DFT results

ordered Ga0.25Al0.75P (space group #215) by HSE06 → computed minimum direct band gap 2.31 eV, computed fundamental gap including spin–orbit effects 2.28 eV, mass density 2.78 g cm⁻³, energy above the convex hull of competing phases 3 meV/atom
Mn5FeCo6 (space group Cmmm) by r2SCAN → mass density 8.27 g cm⁻³, energy above the convex hull of competing phases 59 meV/atom, energy of cohesion 4.22 eV per atom, DOS at the Fermi level 0.70 per eV per atom
Sc2SrO (space group #166) by r2SCAN → atomic volume 21.5 Å^3/atom
bct Fe3B(112) by r2SCAN → surface energy per unit area 2.57 J/m^2